Formula, Symmetry, Functional, Energy of formation [eV per atom]
tetragonal K2ScAlF4Cl4, No. 139, r2SCAN, -3.0
cubic Cs3RhH6, No. 225, HSE06, -0.4